Calculated properties

Ba2La3NpN6 in C2/m
functional: r²SCAN
electrons per atom (filled shells, Np 6d): 1.9
band centre from the Fermi level (filled shells, Np 6d): -3.37 eV
electrons per atom (filled shells, Np 5f): 3.7
band centre from the Fermi level (filled shells, Np 5f): -2.04 eV
electrons per atom (filled shells, N 2p): 4.0
band centre from the Fermi level (filled shells, N 2p): -2.74 eV

AuBrF6 in P21
functional: r2SCAN+rVV10
electrons per atom (filled shells, Au 5d): 8.6
band centre from the valence band top (filled shells, Au 5d): -2.81 eV
electrons per atom (filled shells, Br 4p): 3.3
band centre from the valence band top (filled shells, Br 4p): -4.22 eV
electrons per atom (filled shells, F 2p): 5.4
band centre from the valence band top (filled shells, F 2p): -3.47 eV

Ge2 Ru1 Y1 in P2$_1$/m, #11
functional: r²SCAN
electrons per atom (filled shells, Ge 4p): 2.8
band centre from the Fermi level (filled shells, Ge 4p): -3.57 eV

NaBa3Ru2O9 in P63/mmc
functional: r²SCAN
electrons per atom (filled shells, Ba 5p): 5.9
band centre from the Fermi level (filled shells, Ba 5p): -11.73 eV
electrons per atom (filled shells, Ru 4d): 5.5
band centre from the Fermi level (filled shells, Ru 4d): -4.73 eV
electrons per atom (filled shells, O 2p): 5.0
band centre from the Fermi level (filled shells, O 2p): -3.02 eV

Au11 Ba1 Ge1 in C2/m, #12
functional: r²SCAN
electrons per atom (filled shells, Ba 5p): 6.0
band centre from the Fermi level (filled shells, Ba 5p): -13.59 eV
electrons per atom (filled shells, Au 5d): 9.8
band centre from the Fermi level (filled shells, Au 5d): -4.44 eV
electrons per atom (filled shells, Ge 4s): 1.7
band centre from the Fermi level (filled shells, Ge 4s): -9.01 eV

Ba2 Ce1 O6 Pt1 in Fm$\bar{3}$m, #225
functional: r²SCAN
electrons per atom (filled shells, Ba 5p): 5.9
band centre from the valence band top (filled shells, Ba 5p): -11.65 eV
electrons per atom (filled shells, Ce 5d): 1.7
band centre from the valence band top (filled shells, Ce 5d): -3.58 eV
electrons per atom (filled shells, Ce 4f): 1.0
band centre from the valence band top (filled shells, Ce 4f): -2.05 eV

Cd1 Li1 O5 Pu1 in C2/c, #15
functional: r2SCAN+U
electrons per atom (filled shells, Cd 4d): 9.9
band centre from the valence band top (filled shells, Cd 4d): -6.74 eV
electrons per atom (filled shells, Pu 6d): 1.7
band centre from the valence band top (filled shells, Pu 6d): -3.48 eV
electrons per atom (filled shells, Pu 5f): 4.7
band centre from the valence band top (filled shells, Pu 5f): -1.95 eV

Ba2 F8 Pb1 in Cm, #8
functional: r²SCAN
electrons per atom (filled shells, Ba 5p): 5.9
band centre from the valence band top (filled shells, Ba 5p): -8.33 eV
electrons per atom (filled shells, Pb 6s): 0.8
band centre from the valence band top (filled shells, Pb 6s): -6.36 eV
electrons per atom (filled shells, Pb 6p): 0.7
band centre from the valence band top (filled shells, Pb 6p): -3.30 eV

I4 Na1 Rb1 Tl2 in P2/m, #10
functional: r2SCAN+rVV10
electrons per atom (filled shells, Rb 4p): 6.0
band centre from the valence band top (filled shells, Rb 4p): -10.01 eV
electrons per atom (filled shells, Tl 6s): 2.0
band centre from the valence band top (filled shells, Tl 6s): -4.00 eV
electrons per atom (filled shells, Tl 6p): 0.9
electrons per atom (filled shells, I 5p): 5.5

SrRh6Sb4 in P-6m2
functional: r²SCAN
electrons per atom (filled shells, Rh 4d): 8.5
band centre from the Fermi level (filled shells, Rh 4d): -2.59 eV
electrons per atom (filled shells, Sb 5s): 1.5
band centre from the Fermi level (filled shells, Sb 5s): -10.47 eV
electrons per atom (filled shells, Sb 5p): 3.3
band centre from the Fermi level (filled shells, Sb 5p): -4.37 eV

Ra3 Se7 U1 in Imm2, #44
functional: r2SCAN+rVV10
electrons per atom (filled shells, U 6d): 2.4
electrons per atom (filled shells, U 5f): 2.9
band centre from the valence band top (filled shells, U 5f): -0.75 eV
electrons per atom (filled shells, Se 4p): 4.8
band centre from the valence band top (filled shells, Se 4p): -2.45 eV

Ga2 Pt1 Zr2 in P4/mbm, #127
functional: r²SCAN
electrons per atom (filled shells, Ga 4p): 2.4
band centre from the Fermi level (filled shells, Ga 4p): -2.98 eV

Ca2 Ga6 Mg1 in P$\bar{3}$m1, #164
functional: r²SCAN
electrons per atom (filled shells, Ga 4s): 1.2
band centre from the Fermi level (filled shells, Ga 4s): -5.93 eV
electrons per atom (filled shells, Ga 4p): 2.4
band centre from the Fermi level (filled shells, Ga 4p): -2.97 eV

Ni1 O12 P4 Zn1 in C2/c, #15
functional: r2SCAN+U
electrons per atom (filled shells, O 2p): 5.1
band centre from the valence band top (filled shells, O 2p): -3.26 eV

Ba1 Na1 Sb1 Se3 in P2$_1$/c, #14
functional: r2SCAN+rVV10
electrons per atom (filled shells, Ba 5p): 6.0
band centre from the valence band top (filled shells, Ba 5p): -12.17 eV
electrons per atom (filled shells, Sb 5s): 1.8
band centre from the valence band top (filled shells, Sb 5s): -8.51 eV
electrons per atom (filled shells, Sb 5p): 2.7
electrons per atom (filled shells, Se 4p): 4.9

Bi2 Hf1 O6 Sr1 in R3, #146
functional: r²SCAN
electrons per atom (filled shells, Bi 6s): 1.8
band centre from the valence band top (filled shells, Bi 6s): -8.26 eV
electrons per atom (filled shells, Bi 6p): 1.4
band centre from the valence band top (filled shells, Bi 6p): -3.54 eV
electrons per atom (filled shells, Hf 5d): 1.7
band centre from the valence band top (filled shells, Hf 5d): -3.12 eV

As3 Ba2 Pt7 Sc1 in I$\bar{4}$m2, #119
functional: r²SCAN
electrons per atom (filled shells, As 4s): 1.7
band centre from the Fermi level (filled shells, As 4s): -11.66 eV
electrons per atom (filled shells, As 4p): 3.8
band centre from the Fermi level (filled shells, As 4p): -4.00 eV

Cs2SnTeSe2 in C2/m
functional: r2SCAN+rVV10
electrons per atom (filled shells, Cs 5p): 6.0
band centre from the valence band top (filled shells, Cs 5p): -7.88 eV
electrons per atom (filled shells, Sn 5s): 1.3
band centre from the valence band top (filled shells, Sn 5s): -7.56 eV
electrons per atom (filled shells, Sn 5p): 2.1
electrons per atom (filled shells, Te 5s): 1.8

YNi4Pt8 in I4/mmm
functional: r²SCAN
electrons per atom (filled shells, Y 4d): 2.0
band centre from the Fermi level (filled shells, Y 4d): -3.35 eV
electrons per atom (filled shells, Ni 3d): 8.7
band centre from the Fermi level (filled shells, Ni 3d): -2.26 eV
electrons per atom (filled shells, Pt 5d): 9.0
band centre from the Fermi level (filled shells, Pt 5d): -3.36 eV

Cu4GaGe in Cmcm
functional: r²SCAN
electrons per atom (filled shells, Cu 3d): 9.7
band centre from the Fermi level (filled shells, Cu 3d): -3.49 eV
electrons per atom (filled shells, Ga 4s): 1.4
band centre from the Fermi level (filled shells, Ga 4s): -6.36 eV
electrons per atom (filled shells, Ga 4p): 2.3
band centre from the Fermi level (filled shells, Ga 4p): -3.49 eV

Pd5 Sn4 Sr2 in Fmmm, #69
functional: r²SCAN
electrons per atom (filled shells, Pd 4d): 9.4
band centre from the Fermi level (filled shells, Pd 4d): -3.21 eV
electrons per atom (filled shells, Sn 5s): 1.5
band centre from the Fermi level (filled shells, Sn 5s): -7.76 eV
electrons per atom (filled shells, Sn 5p): 2.9
band centre from the Fermi level (filled shells, Sn 5p): -3.06 eV

Ce2O3 in P-3m1
functional: r2SCAN+U
electrons per atom (filled shells, Ce 5d): 1.2
band centre from the valence band top (filled shells, Ce 5d): -4.70 eV
electrons per atom (filled shells, Ce 4f): 1.2
band centre from the valence band top (filled shells, Ce 4f): -0.44 eV
electrons per atom (filled shells, O 2p): 4.8
band centre from the valence band top (filled shells, O 2p): -4.12 eV

I3 K1 P1 in P$\bar{1}$, #2
functional: r2SCAN+rVV10
electrons per atom (filled shells, K 3p): 6.0
band centre from the valence band top (filled shells, K 3p): -12.82 eV
electrons per atom (filled shells, P 3p): 3.1
electrons per atom (filled shells, I 5p): 5.3
band centre from the valence band top (filled shells, I 5p): -1.51 eV

Ag3AuIn3O8 in P-1
functional: r²SCAN
electrons per atom (filled shells, In 5p): 0.7
band centre from the valence band top (filled shells, In 5p): -3.94 eV
electrons per atom (filled shells, O 2p): 4.9
band centre from the valence band top (filled shells, O 2p): -3.33 eV

Ag1 Fr1 P1 S3 in C2/m, #12
functional: r2SCAN+rVV10
electrons per atom (filled shells, Ag 4d): 9.8
band centre from the valence band top (filled shells, Ag 4d): -3.24 eV
electrons per atom (filled shells, P 3p): 2.9
electrons per atom (filled shells, S 3p): 4.7
band centre from the valence band top (filled shells, S 3p): -2.15 eV

O1 Sn3 Ti5 in P6$_3$/mcm, #193
functional: r²SCAN
electrons per atom (filled shells, Ti 3d): 2.9
band centre from the Fermi level (filled shells, Ti 3d): -1.69 eV
electrons per atom (filled shells, Sn 5s): 1.4
band centre from the Fermi level (filled shells, Sn 5s): -8.24 eV
electrons per atom (filled shells, Sn 5p): 3.1
band centre from the Fermi level (filled shells, Sn 5p): -3.13 eV

Eu1 In1 Pt4 in F$\bar{4}$3m, #216
functional: r²SCAN
electrons per atom (filled shells, In 5s): 1.3
band centre from the Fermi level (filled shells, In 5s): -5.21 eV
electrons per atom (filled shells, In 5p): 1.6
band centre from the Fermi level (filled shells, In 5p): -4.05 eV

Ge2 La6 Ru1 S14 in P3, #143
functional: r²SCAN
electrons per atom (filled shells, Ru 4d): 7.0
band centre from the valence band top (filled shells, Ru 4d): -1.45 eV
electrons per atom (filled shells, S 3p): 4.6
band centre from the valence band top (filled shells, S 3p): -2.95 eV

O4 Ti1 V1 in Pmn2$_1$, #31
functional: r2SCAN+U
electrons per atom (filled shells, Ti 3d): 1.9
band centre from the valence band top (filled shells, Ti 3d): -4.71 eV
electrons per atom (filled shells, V 3d): 2.9
band centre from the valence band top (filled shells, V 3d): -3.81 eV
electrons per atom (filled shells, O 2p): 4.9
band centre from the valence band top (filled shells, O 2p): -3.99 eV

As2 Au1 Cu1 Mg2 in Pm, #6
functional: r²SCAN
electrons per atom (filled shells, As 4p): 4.4
band centre from the Fermi level (filled shells, As 4p): -3.98 eV

Ca4Ni2Ga3 in C2/m
functional: r²SCAN
electrons per atom (filled shells, Ni 3d): 9.0
band centre from the Fermi level (filled shells, Ni 3d): -1.92 eV
electrons per atom (filled shells, Ga 4s): 1.5
band centre from the Fermi level (filled shells, Ga 4s): -6.32 eV
electrons per atom (filled shells, Ga 4p): 2.9
band centre from the Fermi level (filled shells, Ga 4p): -2.36 eV

Ga1 Nb5 Sb2 in I4/mcm, #140
functional: r²SCAN
electrons per atom (filled shells, Nb 4d): 4.4
band centre from the Fermi level (filled shells, Nb 4d): -2.34 eV
electrons per atom (filled shells, Ga 4s): 1.0
band centre from the Fermi level (filled shells, Ga 4s): -7.41 eV
electrons per atom (filled shells, Ga 4p): 2.3
band centre from the Fermi level (filled shells, Ga 4p): -3.31 eV